Relaxed structures from a DFT study of the Al vacancy at the Al core of the 30° Shockley partial in AlAs (F-43m)

They can include metastable forms and reference structures, such as a clean host or a free molecule. Learned potentials proposed many of the starting structures, and made any amorphous part.

The defect in the dipole's cell (Al287As288, charge +1), relaxed in r2SCAN:
575
Lattice="21.4726 -19.6914 0.9582 20.3661 19.6914 -0.876 0 0 16.0645" pbc="T T T"
As 12.509 9.415 -0.363
Al 14.843 10.236 -0.261
Al 28.772 10.229 -0.328
As 14.864 12.704 -0.263
As 17.218 6.146 -0.192
Al 19.542 6.956 -0.156
Al 26.497 6.957 -0.197
As 19.511 9.415 -0.192
As 26.464 9.41 -0.232
Al 21.832 10.226 -0.184
As 21.83 12.685 -0.172
Al 17.2 13.513 -0.188
Al 24.146 13.499 -0.197
As 21.951 2.858 -0.05
As 28.92 2.92 -0.069
Al 17.291 3.69 -0.114
Al 24.258 3.68 -0.057
As 24.188 6.135 -0.147
As 17.26 15.974 -0.126
As 24.165 15.958 -0.134
Al 19.597 16.806 -0.093
As 12.999 -0.46 0.129
As 19.784 -0.409 0.079
Al 15.246 0.417 0.054
Al 22.097 0.404 0.086
As 17.601 -3.681 0.206
As 24.619 -3.671 0.247
Al 19.913 -2.865 0.187
As 26.903 -0.377 0.223
Al 13.019 -2.924 0.275
Al 26.947 -2.842 0.321
As 29.335 -6.958 0.418
Al 10.745 -6.309 0.447
Al 29.245 0.511 0.371
Al 31.654 -6.084 0.522
As 10.78 -3.897 0.455
As 31.664 -3.596 0.492
As 8.403 -7.02 0.572
Al 34.016 -2.749 0.646
Al 6.101 -2.906 0.686
As 34.002 -0.265 0.684
As 6.143 -0.432 0.826
Al 3.902 0.441 0.921
As 41.255 -0.421 1.006
Al 38.957 0.421 1.038
As 4.233 2.884 1.175
Al 6.595 3.681 1.256
Al 34.449 3.762 1.389
As 6.651 6.142 1.368
As 34.591 6.21 1.46
Al 8.997 6.927 1.56
Al 11.343 10.257 1.624
As 9.595 -0.616 1.744
As 11.443 2.817 1.667
As 32.273 2.771 1.662
As 13.707 6.138 1.721
Al 29.948 7.032 1.669
As 29.935 9.471 1.673
Al 13.768 3.678 1.798
As 27.657 6.161 1.809
Al 16.038 6.959 1.801
As 16.017 9.422 1.76
As 22.992 9.408 1.824
Al 18.347 10.233 1.813
Al 25.307 10.221 1.785
As 18.358 12.694 1.822
As 25.297 12.677 1.798
Al 20.684 13.51 1.845
As 18.465 2.865 1.92
Al 20.782 3.68 1.944
Al 27.706 3.704 1.908
As 20.709 6.137 1.864
Al 23.026 6.951 1.86
As 20.732 15.971 1.909
Al 23.055 16.802 1.901
As 25.412 2.863 1.961
As 18.772 -16.813 2.137
Al 21.083 -15.98 2.12
As 16.321 -0.411 2.117
As 23.266 -0.42 2.107
Al 11.787 0.402 2.055
Al 18.627 0.413 2.086
Al 25.565 0.41 2.118
As 21.146 -13.52 2.216
Al 23.469 -12.702 2.237
As 21.088 -3.688 2.204
Al 16.446 -2.868 2.217
Al 23.405 -2.875 2.227
Al 16.528 -12.679 2.263
As 16.535 -10.225 2.307
As 23.496 -10.239 2.279
Al 18.848 -9.413 2.27
Al 25.824 -9.422 2.334
As 18.827 -6.957 2.265
As 25.828 -6.955 2.322
Al 14.185 -6.16 2.339
Al 21.143 -6.144 2.26
As 14.146 -3.702 2.303
As 28.155 -3.65 2.348
Al 11.893 -9.441 2.445
Al 28.158 -6.124 2.403
Al 9.564 -3.018 2.381
As 30.493 -10.285 2.484
As 11.882 -6.995 2.481
As 32.829 -6.955 2.54
Al 30.479 -2.742 2.489
As 30.522 -0.264 2.502
Al 7.242 -6.213 2.596
As 7.253 -3.761 2.646
Al 35.156 -6.115 2.666
As 35.187 -3.631 2.679
Al 7.492 0.41 2.717
Al 37.543 -2.851 2.812
Al 35.282 0.504 2.819
As 2.828 -0.425 2.937
As 37.619 -0.38 2.935
Al 0.537 0.421 2.97
As 7.818 2.82 3.252
As 35.652 2.902 3.326
Al 31.132 3.801 3.543
Al 33.42 6.994 3.485
Al 10.189 3.586 3.607
As 10.181 6.071 3.598
As 31.098 6.236 3.649
Al 12.511 6.936 3.706
As 12.51 9.414 3.654
Al 28.779 10.246 3.701
Al 14.838 10.253 3.746
As 14.848 12.73 3.732
As 14.951 2.858 3.848
As 17.213 6.139 3.826
Al 26.498 6.968 3.817
As 19.513 9.414 3.826
As 26.469 9.422 3.789
Al 21.836 10.228 3.834
As 21.842 12.691 3.846
Al 17.186 13.53 3.816
Al 24.162 13.508 3.822
As 28.86 2.866 3.903
Al 17.282 3.679 3.908
As 24.191 6.138 3.873
Al 19.54 6.953 3.864
As 17.229 15.997 3.863
As 24.213 15.973 3.883
Al 19.568 16.812 3.912
As 21.951 2.859 3.969
Al 24.254 3.682 3.958
As 22.221 -16.812 4.123
Al 17.597 -15.98 4.144
Al 24.552 -15.985 4.15
As 19.811 -0.417 4.096
Al 15.096 0.41 4.092
Al 22.111 0.406 4.106
As 24.623 -13.526 4.249
Al 19.98 -12.701 4.23
As 17.614 -3.694 4.222
Al 19.921 -2.873 4.204
As 12.756 -0.428 4.191
As 26.64 -0.445 4.177
Al 28.901 0.384 4.185
As 17.664 -13.521 4.253
Al 26.956 -12.715 4.325
As 19.999 -10.242 4.274
Al 15.372 -9.427 4.327
Al 22.319 -9.428 4.283
As 15.355 -6.974 4.33
As 22.304 -6.97 4.276
Al 17.664 -6.15 4.275
Al 24.628 -6.162 4.314
As 24.573 -3.707 4.258
Al 12.961 -2.883 4.296
Al 26.894 -2.891 4.31
As 13.067 -10.255 4.415
As 26.989 -10.251 4.354
As 29.333 -6.966 4.431
Al 29.323 -9.441 4.468
Al 10.69 -6.147 4.474
Al 31.663 -6.128 4.53
As 10.647 -3.656 4.487
As 31.693 -3.652 4.482
As 8.396 -6.994 4.598
Al 6.173 -2.907 4.701
Al 34.04 -2.846 4.71
Al 31.943 0.566 4.731
As 6.425 -0.438 4.796
As 34.191 -0.377 4.867
Al 4.08 0.409 4.911
As 41.136 -0.412 4.998
Al 38.825 0.43 4.991
As 4.263 2.865 5.184
Al 6.612 3.67 5.257
Al 34.508 3.725 5.354
As 6.659 6.135 5.373
As 32.214 2.895 5.537
As 34.564 6.176 5.473
Al 9.001 6.926 5.57
Al 11.344 10.249 5.644
As 11.402 2.787 5.709
As 13.696 6.121 5.742
Al 29.955 6.992 5.681
As 29.942 9.439 5.692
Al 13.746 3.655 5.825
As 27.657 6.154 5.824
Al 16.029 6.955 5.813
As 16.01 9.424 5.767
As 22.991 9.404 5.843
Al 18.341 10.237 5.823
Al 25.306 10.215 5.807
As 18.35 12.703 5.825
As 25.293 12.669 5.822
As 18.471 2.863 5.936
Al 27.702 3.7 5.881
As 20.712 6.134 5.882
Al 23.028 6.948 5.879
Al 20.679 13.516 5.852
As 20.726 15.98 5.906
Al 23.051 16.81 5.898
As 25.412 2.858 5.981
Al 20.786 3.678 5.965
As 18.725 -16.814 6.14
Al 21.051 -15.985 6.13
As 16.338 -0.42 6.075
Al 18.638 0.41 6.078
As 21.129 -13.526 6.229
As 21.081 -3.695 6.229
Al 16.444 -2.876 6.218
Al 23.398 -2.883 6.25
As 23.247 -0.426 6.153
As 30.216 -0.398 6.201
Al 25.54 0.407 6.174
Al 16.511 -12.7 6.275
Al 23.454 -12.705 6.253
As 16.522 -10.243 6.327
As 23.484 -10.246 6.294
Al 18.838 -9.425 6.288
As 18.819 -6.967 6.287
As 25.809 -6.975 6.336
Al 14.186 -6.172 6.338
Al 21.136 -6.153 6.28
As 14.145 -3.714 6.282
As 28.105 -3.698 6.347
Al 11.667 0.388 6.275
Al 11.893 -9.459 6.424
Al 25.813 -9.437 6.352
As 11.883 -7.012 6.427
Al 28.138 -6.161 6.417
Al 30.427 -2.847 6.405
As 30.493 -10.288 6.497
As 32.833 -6.965 6.563
Al 7.238 -6.227 6.633
Al 9.539 -3.017 6.62
Al 35.167 -6.147 6.701
As 7.233 -3.779 6.704
As 35.208 -3.672 6.741
Al 37.56 -2.87 6.843
As 2.825 -0.412 6.873
Al 0.514 0.422 6.921
Al 7.37 0.435 6.936
As 37.675 -0.401 7
Al 35.381 0.481 6.954
As 9.544 -0.61 7.244
As 7.782 2.854 7.288
As 35.628 2.902 7.356
Al 33.429 6.997 7.507
Al 10.167 3.605 7.637
Al 31.112 3.705 7.611
As 10.172 6.084 7.617
As 31.13 6.157 7.657
Al 12.507 6.938 7.725
As 12.51 9.414 7.674
Al 28.781 10.207 7.722
As 17.217 6.147 7.838
Al 26.502 6.949 7.84
As 19.508 9.416 7.836
As 26.467 9.402 7.808
Al 14.842 10.241 7.766
Al 21.83 10.227 7.848
As 14.86 12.713 7.762
Al 17.196 13.523 7.835
Al 24.143 13.499 7.836
As 14.973 2.859 7.863
As 28.848 2.88 7.913
Al 17.293 3.69 7.921
As 24.192 6.13 7.895
Al 19.542 6.957 7.877
As 21.827 12.687 7.857
As 17.251 15.99 7.888
As 24.163 15.959 7.894
Al 19.59 16.813 7.93
As 21.956 2.855 7.993
Al 24.263 3.675 7.984
As 22.211 -16.814 8.122
Al 24.549 -15.99 8.149
As 19.78 -0.414 8.126
Al 15.249 0.416 8.091
Al 22.091 0.401 8.145
Al 17.588 -15.98 8.163
Al 19.976 -12.703 8.245
As 17.596 -3.689 8.241
Al 19.908 -2.871 8.224
As 13.001 -0.463 8.165
As 26.758 -0.43 8.186
Al 29.035 0.45 8.163
As 17.657 -13.523 8.269
As 24.621 -13.53 8.254
Al 26.959 -12.728 8.335
As 19.998 -10.244 8.291
Al 15.362 -9.427 8.344
Al 22.32 -9.428 8.3
As 15.339 -6.97 8.349
As 22.309 -6.968 8.294
Al 24.633 -6.158 8.331
Al 17.652 -6.149 8.293
As 24.588 -3.697 8.275
Al 13.019 -2.927 8.31
Al 26.912 -2.888 8.329
As 26.989 -10.26 8.368
As 13.047 -10.241 8.432
As 29.332 -6.969 8.447
Al 29.324 -9.447 8.484
Al 10.746 -6.316 8.483
Al 31.66 -6.118 8.541
As 10.781 -3.903 8.491
As 31.671 -3.625 8.468
As 8.407 -7.037 8.616
Al 6.099 -2.905 8.717
Al 34.039 -2.889 8.763
As 6.14 -0.431 8.85
Al 3.898 0.442 8.938
As 34.302 -0.419 8.998
As 41.208 -0.41 9.016
Al 38.896 0.427 9.031
As 4.231 2.883 9.203
Al 6.593 3.681 9.287
Al 34.581 3.767 9.428
As 6.65 6.142 9.4
As 34.586 6.205 9.5
Al 32.264 0.635 9.635
Al 8.996 6.926 9.593
As 11.443 2.816 9.7
As 32.264 3.015 9.683
Al 29.987 6.938 9.711
As 29.956 9.397 9.708
Al 11.341 10.256 9.661
As 9.592 -0.616 9.775
Al 13.766 3.678 9.832
As 13.706 6.138 9.756
As 27.674 6.141 9.846
Al 16.037 6.958 9.83
As 16.016 9.42 9.787
Al 18.345 10.233 9.839
Al 25.305 10.218 9.82
As 18.356 12.695 9.844
As 25.294 12.675 9.83
Al 27.729 3.691 9.943
As 20.71 6.136 9.898
Al 23.027 6.949 9.896
As 22.99 9.407 9.857
Al 20.681 13.513 9.871
As 20.731 15.974 9.929
Al 23.053 16.805 9.926
As 18.469 2.864 9.956
As 25.439 2.85 10.004
Al 20.787 3.679 9.985
Al 21.058 -15.985 10.141
Al 11.784 0.401 10.088
Al 18.631 0.412 10.132
As 18.729 -16.81 10.156
As 21.132 -13.525 10.244
As 21.091 -3.687 10.24
As 16.323 -0.414 10.156
As 23.305 -0.419 10.162
Al 25.618 0.401 10.194
Al 16.533 -12.684 10.298
Al 23.46 -12.708 10.267
As 16.53 -10.232 10.34
As 23.488 -10.246 10.31
Al 18.845 -9.417 10.303
As 18.825 -6.96 10.298
Al 21.143 -6.145 10.294
As 14.145 -3.71 10.337
Al 16.445 -2.872 10.252
Al 23.41 -2.876 10.267
As 30.208 -0.413 10.25
Al 25.817 -9.434 10.366
As 25.815 -6.97 10.352
Al 14.183 -6.171 10.372
Al 28.145 -6.156 10.435
As 28.119 -3.688 10.37
Al 9.561 -3.019 10.412
Al 30.456 -2.879 10.449
As 30.491 -10.286 10.518
Al 11.898 -9.466 10.478
As 11.883 -7.016 10.513
As 32.828 -6.953 10.579
Al 7.24 -6.214 10.628
Al 35.172 -6.162 10.728
As 7.25 -3.761 10.677
Al 7.488 0.412 10.745
As 35.219 -3.692 10.777
Al 37.573 -2.881 10.865
As 2.83 -0.422 10.952
As 37.746 -0.414 11.035
Al 0.54 0.426 10.974
Al 35.474 0.48 11.081
As 7.816 2.82 11.282
As 35.663 2.914 11.421
Al 10.187 3.586 11.639
As 10.179 6.07 11.631
Al 33.448 6.98 11.554
As 31.147 6.15 11.721
Al 12.508 6.937 11.74
As 12.507 9.415 11.691
Al 28.786 10.228 11.718
Al 31.162 3.698 11.82
As 26.474 9.411 11.818
Al 14.843 10.23 11.785
As 14.863 12.696 11.784
As 14.949 2.857 11.88
Al 17.28 3.68 11.939
As 17.211 6.139 11.856
As 24.2 6.133 11.906
Al 19.537 6.955 11.893
Al 26.509 6.955 11.856
As 19.509 9.416 11.854
Al 21.832 10.231 11.864
As 21.838 12.694 11.874
Al 17.198 13.507 11.853
Al 24.158 13.511 11.851
As 17.256 15.968 11.905
As 24.209 15.977 11.911
Al 19.588 16.803 11.948
As 21.971 2.858 12.006
As 28.886 2.874 11.97
Al 24.279 3.676 12.003
As 22.213 -16.807 12.141
As 19.837 -0.412 12.136
Al 15.091 0.409 12.124
Al 17.615 -15.971 12.196
Al 24.547 -15.983 12.173
Al 19.929 -2.869 12.241
As 12.752 -0.43 12.223
As 26.826 -0.416 12.236
Al 22.148 0.406 12.159
As 17.671 -13.513 12.293
As 24.622 -13.524 12.277
Al 19.988 -12.695 12.264
As 20.004 -10.235 12.308
Al 22.326 -9.42 12.316
As 22.315 -6.959 12.309
Al 17.667 -6.149 12.31
Al 24.64 -6.148 12.348
As 17.62 -3.691 12.256
As 24.6 -3.686 12.293
Al 12.959 -2.885 12.327
Al 29.127 0.457 12.308
Al 26.956 -12.713 12.356
As 26.991 -10.247 12.387
Al 15.377 -9.431 12.365
As 15.358 -6.976 12.364
Al 26.928 -2.876 12.359
As 13.072 -10.269 12.454
Al 29.326 -9.435 12.502
As 29.339 -6.956 12.466
Al 10.689 -6.152 12.501
As 10.645 -3.661 12.516
As 31.691 -3.602 12.517
As 8.397 -7.008 12.62
Al 31.665 -6.096 12.565
Al 6.169 -2.902 12.729
Al 34.073 -2.847 12.794
As 6.422 -0.435 12.825
Al 4.078 0.413 12.936
As 34.295 -0.391 13.039
As 41.228 -0.424 13.034
Al 38.951 0.431 13.05
As 4.259 2.869 13.21
Al 6.61 3.672 13.286
As 6.659 6.137 13.405
Al 34.59 3.758 13.517
As 34.601 6.205 13.546
Al 9 6.929 13.603
As 11.399 2.787 13.74
Al 29.967 6.995 13.724
As 29.945 9.441 13.711
Al 11.339 10.265 13.677
As 32.321 2.933 13.843
As 13.695 6.12 13.774
Al 16.029 6.949 13.848
As 16.013 9.413 13.807
Al 25.305 10.217 13.831
As 25.291 12.671 13.848
Al 13.743 3.654 13.856
As 20.71 6.138 13.909
As 27.671 6.148 13.86
Al 23.027 6.95 13.905
As 22.99 9.407 13.869
Al 18.343 10.23 13.858
As 18.357 12.692 13.866
Al 20.683 13.511 13.888
As 20.734 15.974 13.946
Al 23.057 16.809 13.934
As 18.47 2.866 13.964
As 25.446 2.856 14.024
Al 20.786 3.682 13.991
Al 27.738 3.695 13.987
As 16.338 -0.418 14.103
Al 18.637 0.412 14.104
As 18.753 -16.806 14.183
Al 21.071 -15.977 14.163
Al 16.445 -2.873 14.249
As 23.337 -0.408 14.192
Al 25.666 0.409 14.241
As 21.142 -13.518 14.263
Al 16.541 -12.679 14.326
Al 23.464 -12.696 14.286
As 23.493 -10.235 14.326
Al 18.852 -9.411 14.323
As 18.832 -6.953 14.321
Al 21.15 -6.138 14.314
As 14.146 -3.711 14.312
As 21.103 -3.679 14.262
Al 23.424 -2.866 14.288
Al 11.662 0.388 14.305
As 16.538 -10.225 14.366
Al 25.821 -9.424 14.385
As 25.822 -6.959 14.37
Al 14.188 -6.168 14.37
As 28.129 -3.672 14.394
As 30.333 -0.369 14.392
As 30.492 -10.282 14.531
Al 11.896 -9.452 14.457
As 11.884 -7.006 14.455
Al 28.15 -6.139 14.454
Al 30.459 -2.837 14.503
Al 32.588 0.573 14.543
As 32.825 -6.943 14.602
Al 9.537 -3.015 14.649
Al 7.236 -6.224 14.652
Al 35.173 -6.164 14.742
As 7.23 -3.776 14.729
As 35.231 -3.705 14.789
Al 37.589 -2.901 14.883
As 2.853 -0.415 14.913
Al 0.553 0.423 14.973
Al 7.364 0.436 14.969
As 37.879 -0.453 15.05
Al 35.623 0.386 15.06
As 9.54 -0.608 15.276
As 7.778 2.855 15.319
As 35.714 2.859 15.459
As 10.172 6.083 15.648
Al 33.431 7.042 15.565
Al 10.165 3.605 15.668
As 31.123 6.256 15.721
Al 12.506 6.939 15.755
As 14.972 2.86 15.892
Al 31.201 3.823 15.877
As 22.226 -16.81 16.157
Al 17.625 -15.972 16.221
Al 24.559 -15.986 16.183
As 17.685 -13.513 16.313
As 24.627 -13.526 16.287
Al 19.996 -12.692 16.283
As 20.013 -10.232 16.325
Al 22.332 -9.414 16.334
As 22.325 -6.952 16.327
Al 17.659 -6.138 16.325
Al 26.963 -12.722 16.368
As 26.993 -10.253 16.401
Al 15.372 -9.408 16.38
As 15.346 -6.953 16.381
Al 24.65 -6.135 16.367
As 13.055 -10.202 16.467
Al 29.325 -9.436 16.518
